fcc Ba by PET-OMat-S (machine-learned potential) → energy relative to the bcc structure 11.27 meV/atom
Mo (P63/mmc) by spline MEAM (force field) → energy relative to the bcc structure 414.5 meV/atom
hexagonal close-packed Nb by WC (remark: doubtful: it includes the strain energy of another functional's geometry) → energy relative to the bcc structure 317.6 meV/atom